Na_W substitutional defect in amorphous W39Si23N38, mean over sites by r²SCAN (remark: a learned potential made the glass) => Bader partial charge of sodium 0.79 e, Na Bader volume 7.0 Å3, magnetic moment per Na atom 0 Bohr magnetons, d_min(Na–X), X = any neighbouring atom 2.21 Å